We ran HSE06 hybrid DFT on the Zr_Al–Ge_Al complex in α-Al2O3 (charge +1, spin 1/2, about C3 symmetry, nucleus: O with 1 Ge at 1.82 Å and 3 Al at 1.88 to 2.06 Å, 1.82 Å from the atom with the most spin, mean of 3 alike) (remark: this charge is never the stable one) and found that its ¹⁷O isotropic hyperfine coupling constant is -51.5 MHz, its uniaxial hyperfine constant b of the oxygen-17 nucleus (A∥ = a + 2b) is -9.10 MHz, its e²qQ/h for ¹⁷O is -4.05 MHz, its electric field gradient asymmetry parameter is 0.74, its spin density integrated over the atom's Voronoi cell is 0.051 electrons and its s-projected spin magnetization within the atom's PAW sphere is 0.006 electrons. When Se-substituted polar orthorhombic ZrO2 (Pca2_1) with Se on 3.12% of the anion sites (stress-free, Zr32O62Se2 cell, lowest unconstrained path found for polarization reversal in 32 formula units) is calculated with HSE06 on r2SCAN+rVV10 geometries, the calculated band gap Eg (at the transition state) is 3.11 eV. When the reaction SiFN(CH3)2* → N(CH3)2* + SiF* on Ni/Si-terminated NiSi(010) (axes b < a < c) is calculated with harmonic transition-state theory on r2SCAN+rVV10//rev-vdW-DF2 (remark: the same calculation in rev-vdW-DF2 missed its lab check on barriers), the base-10 logarithm of the forward reaction rate constant in s⁻¹ at 200 °C is 10.0, the base-10 logarithm of the forward reaction rate constant in s⁻¹ at 300 °C is 10.6, the base-10 logarithm of the forward reaction rate constant in s⁻¹ at 400 °C is 11.0 and the log10(k_rev/s⁻¹) at 300 °C, per site at unit coverages is 11.7. We ran DFT (PBEsol) on the band of the bend of CH bonded to two C and Ru (mixed with the C-C stretch of CH bonded to two C and Ru; the 4th highest in wavenumber of 7 such; 6 modes per cell) at the reacting site after the step RuCp2 → Ru(C5H5)* + C5H5* on Ru(0001), with a quarter layer of O in hcp hollows (2×2) (1.0 nm² cell) (remark: not checked against measurements; the product may have lower forms) and found that its infrared intensity per cell for polarization perpendicular to the surface is 2.8 km/mol. We ran r2SCAN+rVV10 on Nb(110) slab, initially bare, with F surface coverage of 4.3 atoms per square nanometre (0.92 nm² cell) (remark: from a provisional projection) and found that its mean F-Nb ICOHP for added fluorine bonded to 3 Nb is -2.12 eV and its mean F-Nb bond order (ICOBI) for added F bonded to 3 Nb is 0.22. We ran DFT (PBEsol) on the band of the Si-Cl stretch of Cl bonded to Si (mixed with the motion of the slab's own bonds; one mode per cell) at the reacting site before the step Cl* + H* → HCl(g) (at an adatom and the nearest rest atom (Si-Cl and Ge-H)) on otherwise clean Si(111)-2×2 with adatoms (1.5 nm² cell) (remark: not checked against measurements) and found that its infrared intensity per cell for polarization perpendicular to the surface is 80 km/mol. When interstitial H in amorphous Sn-Zn oxide (Sn:Zn = 1:1) (charge -1, as a hydroxyl whose O is bonded to Sn at 2.12 Å, Zn at 2.21 Å, with the next O 1.88 Å from H) is calculated with r2SCAN meta-GGA (remark: a learned potential made the glass; this method's wavenumbers just missed their lab check), the O-H stretching vibration wavenumber without anharmonic correction is 3683 cm⁻¹, the R_O-H is 0.965 angstrom and the net Bader charge of H is 0.58 e. We ran TASK on interstitial C near the SiO2 interfaces with the +c and −c polar faces of 4H-SiC (interface model 3) (1.9 Å into the 4H-SiC from interface 1, the Si face, (0001), of 4H-SiC against SiO2, bonded to 1 C + 2 Si at charge +2, bonded to 4 Si at charge -2) (remark: one site in one model; the defect moves or rebonds away from this site; its depth differs with its charge; the same calculation in HSE06 missed its lab check) and found that its (+1/0) charge transition level above the VBM of 4H-SiC is 0.76 eV, its (0/-1) charge transition level above the VBM of 4H-SiC is 1.77 eV and its (-1/-2) charge transition level above the VBM of 4H-SiC is 2.68 eV. When the ligand transfer O* + SiF4 → O-SiF3* + F*, which hands F to a top Hf atom (originally bonded to 6 O) on bare (-111) surface of monoclinic HfO2 (1.31 nm² cell) is calculated with r2SCAN+rVV10 (remark: the saddle covers only a later part of the step), the r(F-Hf) at the TS, bond formed is 2.00 angstrom, the r(Si-O) at the TS, bond formed is 1.60 angstrom, the r(Si-F) at the TS, bond broken is 2.28 angstrom and the lower bound on the imaginary frequency of the first-order saddle point is 130 cm⁻¹. We ran DD-r2SCAN on the Vac_Si–Hf_Si complex in low quartz (SiO2) (in its lowest form at each charge) (remark: depends on the cell's size; not checked against measurements) and found that its lowest principal value of the force dipole tensor at defect charge q = 0 (positive when it dilates the crystal) is -6.9 eV, its intermediate principal elastic dipole component, charge 0 (sign convention: positive = expansive) is 2.7 eV and its largest principal value of the elastic dipole tensor in charge state 0 (positive for lattice expansion) is 4.4 eV. When an O atom (of a hydroxyl; neighbours Zn at 1.95 Å (which has 4 O), Zn at 1.99 Å (4 O), Zn at 2.10 Å (4 O); H at 1.023 and 2.28 Å; 1.02 Å from the defect) at two interstitial H from a split H2 (charge 0; as one H on metal and a hydroxyl; the metals nearest to either H are In at 1.9 Å, Zn at 2.4 Å, Zn at 2.4 Å, Zn at 2.5 Å and Zn at 2.5 Å) in a-In–Ga–Zn–O with cation ratio In:Ga:Zn = 2:1:2 is calculated with HSE06 on r2SCAN geometries (remark: such values missed their lab check; a learned potential made the glass), the ¹⁷O quadrupolar coupling constant C_Q is -2.71 MHz and the quadrupolar asymmetry parameter ηQ is 0.71. We ran r2SCAN+rVV10 with HSE06 band edges on a Ru_Pb center in rock-salt PbSe (Fm-3m) (in the growth that favours it most, with chemical potentials relative to the elements of 0 eV for Ru and -0.51 eV for Pb) (remark: not checked against measurements) and found that its formation energy in the +3 charge state with the Fermi level at the valence band maximum is 1.71 eV, its formation energy in the +2 charge state with the Fermi level at the valence band maximum is 1.73 eV, its formation energy in the +1 charge state with the Fermi level at the valence band maximum is 1.90 eV, its formation energy in the 0 charge state with the Fermi level at the valence band maximum is 2.40 eV, its formation energy in the -1 charge state with the Fermi level at the valence band maximum is 3.45 eV and its formation energy in the -2 charge state with the Fermi level at the valence band maximum is 4.23 eV. We ran optB88-vdW on rev-vdW-DF2 geometries on an ordered monolayer of the aminosilane C8H21NSi (O-H* + R-SiMe2(NMe2) → O-SiMe2R* + HNMe2, R = butyl) on ZrO2(-111) (monoclinic), hydroxylated, 4.5 bridging OH·nm⁻² (2.25 molecules per nm², 1 per cell) (remark: not checked against measurements; includes a rearrangement of the surface) and found that its energy change per molecule on reaction of the gas with the uncoated surface (negative if energy is released) is -1.38 eV. When Ge cluster model Ge(OH)2F-GeH3 undergoing Ge-Ge oxidation by peroxyacetic acid in water (3 further explicit waters, etchant at 1 mol/L, multistep oxidation) is calculated with r2SCAN-D4/SMD//B3LYP-D4 (remark: this method missed its lab check), the relative Gibbs energy of the post-reaction complex (25 °C, separated reactants as zero) is -343.4 kJ/mol. We ran optB88-vdW//rev-vdW-DF2 on the elementary step IrO(CH2CHCHCH2)* + * → IrO* + CH2CHCHCH2* on Ir(100) (remark: the same calculation in rev-vdW-DF2 missed its lab check; the surface itself rearranges; only an estimate, as no saddle converged) and found that its energy barrier for the surface reaction from the adsorbed initial state is 0.95 eV. We ran r2SCAN meta-GGA on a Zn atom (bonded to 4 O; 3.48 Å from the defect) at an O vacancy with one H 2.8 Å away (charge -1; as H on metal; the missing O was bonded to 2 Ga and 1 Zn; the metals nearest to the vacant site are Ga at 1.5 Å, Zn at 1.9 Å, Ga at 2.1 Å, Zn at 3.3 Å and Ga at 3.4 Å) in amorphous Ga-Zn oxide (Ga:Zn = 1:1) (remark: such values missed their lab check; a learned potential made the glass; metals trap two of the electrons) and found that its C_Q (e²qQ/h) of ⁶⁷Zn is 24.4 MHz and its quadrupolar asymmetry parameter ηQ is 0.48. We ran r2SCAN meta-GGA on an O atom (bonded to 4 In; 3.31 Å from the defect) at interstitial H (charge +1; as a hydroxyl; nearest metals Zn at 2.4 Å, In at 2.8 Å, In at 2.8 Å, In at 2.9 Å and In at 3.2 Å) in amorphous In-Zn oxide (In:Zn = 2:1) (remark: such values missed their lab check; a learned potential made the glass; the sign means little, as η is near 1) and found that its ¹⁷O quadrupolar coupling constant C_Q is -1.92 MHz and its quadrupolar asymmetry parameter ηQ is 0.92. We ran DD-r2SCAN on N on O's site next to Zn on Ga's site in InGaZnO4 (P2/m) (with its cations ordered, on the O site with 2 Ga + 2 Zn neighbours at a mean 1.99 Å, net spin 2 μB at charge 0 and 1 μB at charge -1, in a metastable form at charge -1) (remark: one charge is never the lowest (negative U); the pair isn't bound at some charges; from an extrapolated curve; such barriers missed their lab check, and real ones can be far lower) and found that its classical hole capture barrier at charge -1 from the configuration coordinate diagram is 0.45 eV. We ran r2SCAN+rVV10 on rev-vdW-DF2 geometries on an ordered monolayer of the carboxylic acid C7HF5O2 (R-COOH → RCOO* + ½ H2, R = pentafluorophenyl) on pristine (110) facet of Ta (3.26 molecules per nm², 2 per cell) (remark: not checked against measurements) and found that its bare-substrate work function is 4.99 eV. When gaseous ZnMe(NiPr2) (name: (diisopropylamido)(methyl)zinc) is calculated with binary-encounter-Bethe (BEB) theory on G0W0 levels//ωB97X-D3(BJ) (remark: not checked against measurements), the total ionization cross section at an incident electron energy of 50 eV is 24.4 Å², the total ionization cross section at an incident electron energy of 70 eV is 26.0 Å², the total ionization cross section at an incident electron energy of 100 eV is 25.6 Å², the total ionization cross section at an incident electron energy of 200 eV is 20.8 Å², the total ionization cross section at an incident electron energy of 500 eV is 12.7 Å² and the total ionization cross section at an incident electron energy of 1000 eV is 7.82 Å². We ran r2SCAN on r2SCAN+rVV10 geometries on the reaction Si-C + H2S → Si-SH + H-C of one molecule with one Si-C bond in organosilicate glass (SiCOH) with CH2 as a quarter of its bridges (modelled as Si32C16O48H32) (at one 1.86 Å bond picked as typical, with the attacked Si bonded to 2 O and 2 C, and the leaving C to 2 H and 2 Si at angles of 107°, 110° and 115° to the bond) (remark: barely checked against measurements; the glass is a bond-switching model; probably about 0.2 eV too low, to judge by coupled cluster on molecules) and found that its transition-state energy relative to the gas-phase molecule and pristine glass is 2.86 eV and its E_act with respect to the molecule's most favorable state next to the bond is 3.03 eV. When the Li_Ga–In_Ga complex in β-Ga2O3 (C2/m) (charge -1, spin 1/2, on the Ga site with 4 O at a mean 1.84 Å and the Ga site with 6 O at a mean 2.00 Å, about C1 symmetry, nucleus: Ga with 6 O at 1.92 to 2.07 Å, 1.98 Å from the atom with the most spin) is calculated with PBEsol on HSE06 geometries (remark: the isotropic part lacks core polarization), the isotropic hf interaction constant a of ⁶⁹Ga is -68.3 MHz and the axial hyperfine coupling constant b of ⁶⁹Ga (with A∥ = a + 2b) is -0.74 MHz. We ran r2SCAN meta-GGA on B at the Σ7 (111) twist grain boundary in fcc Cu (one solute atom per 1.16 nm²) (remark: not checked against measurements) and found that its solute energy at the most stable free-surface site on either side of the fracture, relative to interstitial solution in bulk Cu (negative = segregates) is -0.34 eV. We ran HSE06 (partly with r2SCAN force constants) + T-matrix and Boltzmann transport on a Pb_Mg center in Mg1 O1 (charge +2, no free-carrier scattering, 1e20 defects/cm³) (remark: the same calculation in r2SCAN missed its lab check on dopants that give free carriers; the defect's scattering is probably a little low) and found that its κL (300 K, defect IFC perturbation only) is 46.6 W/m-K. We ran r2SCAN+rVV10 on the reaction O-H* + O-GaEt2* → (O)2GaEt* + C2H6 (later ligand exchange; following O-H* + GaEt3 → O-GaEt2* + C2H6; the grafted Ga is bonded to one O and one OH of the surface) on hydroxylated bixbyite In2O3(111), with 3.4 bridging OH per nm² (1.78 nm² cell) and found that its qB(reacting O, TS) is -1.25 e, its qB(reacting H, TS) is 0.40 e, its qB(reacting Ga, TS) is 1.59 e and its qB(reacting C, TS) is -0.39 e. When the ALD surface step Mo(CH2CHCHCH2)3* + O* → Mo(CH2CHCHCH2)2(CH2CHCCH2)* + OH* on Mo(110) with 9.1 nm⁻² of preadsorbed O (1.75 nm² cell) is calculated with r2SCAN+rVV10//rev-vdW-DF2 (remark: the same calculation in rev-vdW-DF2 missed its lab check on clean surfaces' barriers; the clean surface's cell may differ in width), the ETS(covered) − ETS(clean), both relative to the gas phase is 3.86 eV. We ran HSE06 (partly with r2SCAN force constants) + T-matrix and Boltzmann transport on a H_P center in cubic BP (charge -1, 1 unpaired electron, H relaxed off the site, no free-carrier scattering, 1e20 defects/cm³) (remark: the same calculation in r2SCAN missed its lab check on dopants that give free carriers; leaves out scattering by the defect's spin or reorientation; from a small supercell, whose images affect the defect strongly) and found that its phonon heat conductivity at a temperature of 200 K is 257 W/m-K, its phonon heat conductivity at a temperature of 400 K is 130 W/m-K and its phonon heat conductivity at a temperature of 600 K is 95.7 W/m-K. When an O atom (bonded to 2 In and 2 Zn; 3.30 Å from the defect) at an O vacancy (charge 0; the missing O was bonded to 1 In and 2 Zn; nearest metals Zn at 1.7 Å, Zn at 1.8 Å, In at 1.8 Å, In at 3.2 Å and Ga at 3.5 Å) in amorphous In-Ga-Zn oxide (In:Ga:Zn = 3:1:2) is calculated with HSE06 on r2SCAN geometries (remark: such values missed their lab check; a learned potential made the glass), the ¹⁷O quadrupolar coupling constant C_Q is 2.75 MHz. We ran PBE0-D3(BJ)//ωB97X-D3(BJ) on the gas-phase ligand exchange Rh(C2H4)2(acac) + SiH3N(CH3)2 → Rh(N(CH3)2)(C2H4)2 + SiH3OC(CH3)(CHC(CH3)(O)) (acac: acetylacetonate) (remark: not checked against measurements) and found that its enthalpy of reaction at 298 K is 151.1 kJ/mol. When a surface Ge atom (bonded to 3 Ge, and to B of the adsorbate; 0.4 Å below the adsorbate-free surface's top heavy atom) beside intact adsorbed BCl3 on bare (100)-oriented germanium surface with asymmetric dimers in a primitive (2×2) pattern (coverage 0.78 per nm²) is calculated with PBEsol ΔSCF on r2SCAN+rVV10 geometries (remark: its lab check passed, but had no case like this; partly dissociated, with a bond stretched by over 18%; a 3p hole stands in for the 3d one; at best metastable, as a reacted form is lower), the BE(Ge 3d5/2) relative to E_vac of the surface prior to adsorption (single-line experimental calibration) is 33.71 eV and the EB(Ge 3d5/2) − EB(substrate Ge 3d5/2) is -0.11 eV. When the Si_Al–B_Al complex in Al1 N1 (charge -1, atom: B with 3 N at 1.66 to 1.68 Å and 2 Al at 2.19 to 2.21 Å, part of the defect) is calculated with r2SCAN ΔSCF (remark: such values missed their lab check, which had only other elements), the B 1s core-level binding energy shift relative to substitutional B on the Al site in charge state 0 is -3.22 eV, the B 1s BE shift due to initial-state effects, relative to the B-on-Al defect at q = 0 is -2.77 eV and the core-hole screening contribution to the B 1s binding-energy shift with respect to substitutional B_Al with charge 0 is -0.45 eV. We ran HSE06 hybrid DFT on an O atom (bonded to 1 H at 0.96 Å and 1 Si at 1.61 Å with an angle of 117°; bonded to the added H; 1.8 Å into the amorphous SiO2 from the interface) at interstitial H (charge +1; 2.3 Å into the amorphous SiO2 from the interface) in a stack of Al2O3 on SiO2 (both amorphous) (remark: one small model of the interface; includes a wider rearrangement of the stack) and found that its q_O (IAO, ground state) is -0.82 e.